Calculated properties

ReNi₄ (space group I4/m, #87) | PBEsol | volume per atom: 11.1 Å³ per atom